CuAlTe2 (P3m1), -3% biaxial strain in the (0001) plane
functional: PBE
mean atomic volume: 27.4 Å^3/atom

Nb4Zn3Ga6Si3 (Pmm2)
functional: PBEsol
unit cell dimension a: 3.688 Å
lattice parameter b: 7.396 Å
c lattice constant: 8.740 Å
density ρ: 7.455 g/cm³
average nearest-neighbor distance ⟨dNN⟩: 2.607 Å

B2CS (R3m), +2.4% biaxial strain in the (11-20) plane, other dimensions held
functional: PET-MAD-S 1.6 (machine-learned potential)
strain energy: 13.30 meV per atom
direction-averaged in-plane stress σip (positive for tension): 9.131 GPa

Na2Au2TeSe (P4mm), at 1 GPa
functional: PBEsol
lowest q = 0 optical phonon frequency ν_opt (minus sign if imaginary): -65.21 cm^-1

HfTaSi8C10 (Cm)
functional: PBE
average nearest-neighbor distance at the 4-coordinate Ta site: 2.087 Å

CaCu2O2 (I41/amd)
functional: PBE
remark: without LO-TO splitting
highest phonon wavenumber at q = 0 (without LO–TO splitting): 601 cm^-1

Zn5S4Se (Cm)
functional: r2SCAN
mean atomic volume: 20.1 Å^3/atom

PbSrTi2O6 (Amm2), constrained to the BaSrTi2O6 lattice
functional: PBEsol
computed direct band gap: 2.471 eV

MgZn2O3 (Cmc21), uniaxial [010] strain of -1.6%
functional: PET-OMat-S (machine-learned potential)
strain energy: 1.175 meV per atom
tension-positive uniaxial stress: -1.894 GPa

ZrTiN2 (P-6m2), (0001) in-plane biaxial strain of -1.5%
functional: PET-OMAD-S (machine-learned potential)
lowest q = 0 optical phonon frequency ν_opt (minus sign if imaginary): 209.5 cm^-1

GeSiO4 (C2), (001) in-plane biaxial strain of +2.4%
functional: PBE0@PBE
computed direct band gap: 7.021 eV

FeRuVO6 (P42nm)
functional: r2SCAN
magnetic moment per atom: 0.88 μ_B/atom

HfNbN2 (Pmmn)
functional: PET-OMat-S (machine-learned potential)
mean atomic volume: 11.3 Å^3/atom

zinc-blende SiGe (F-43m), uniaxial [111] strain of +1%
functional: PBEsol
mean atomic volume: 21.6 Å^3/atom

Ba2TiSnO6 (Fm-3m)
functional: LDA
lowest q = 0 optical phonon frequency ν_opt (minus sign if imaginary): 129.3 cm^-1
mean electronic dielectric constant ε∞: 5.274
n∞ (orientational average): 2.296
extraordinary minus ordinary refractive index: 0.000

Pb2GeSi (R3m)
functional: PBE
formation energy from the elements: 0.23 eV per atom

Se (elemental selenium) (Pbam)
functional: r²SCAN+rVV10
remark: doubtful: it relaxed to a cell whose proportions differ from the given one's by over 8%
density of states N(E) averaged over approximately EF ± 0.2 eV: 0.519 states/eV per atom
mean Fermi velocity ⟨vF⟩: 8.429 10⁵ m/s
energy per atom referenced to the C2/m structure: -16.70 meV per atom

ScGaAl2N4 (Pm), +4.5% biaxial strain in the (010) plane
functional: PBEsol
unit cell dimension a: 5.370 Å
lattice parameter b: 3.136 Å
c lattice constant: 5.851 Å
density ρ: 3.787 g/cm³
average nearest-neighbor distance ⟨dNN⟩: 1.960 Å
shortest Al–X distance (X in the first shell): 1.931 Å

δ-titanium(III) nitride, +1.5% shear, axes [001] and [110]
functional: MEAM (force field)
strain energy: 1.229 meV per atom
shear stress component: 2.751 GPa

CoNiSi2 (P21), uniaxial [100] strain of -3.6%
functional: PBEsol
mean atomic volume: 10.7 Å^3/atom

NaCo5O3F5 (Cm)
functional: PBE
remark: not the ground state
unit cell dimension a: 10.59 Å
lattice parameter b: 5.994 Å
c lattice constant: 6.236 Å
density ρ: 4.649 g/cm³
average nearest-neighbor distance ⟨dNN⟩: 1.976 Å
interaxial angle β in the conventional cell: 123.8 degrees

BiAs (R3m)
functional: BLYP
remark: doubtful: it relaxed to a cell whose proportions differ from the given one's by over 8%
mean atomic volume: 34.0 Å^3/atom

Sr2HfPbO6 (P4/mmm)
functional: PBEsol
formation energy from the elements: -2.58 eV per atom

Pb3SSeTe (P3m1)
functional: LDA
elastic stiffness coefficient c33: 80.91 GPa
elastic stiffness coefficient c44: 52.84 GPa
νH: 0.269
isotropic aggregate VP: 3.494 km s⁻¹
S-wave velocity of the polycrystalline material: 1.965 km s⁻¹
θD from elastic constants: 212.8 K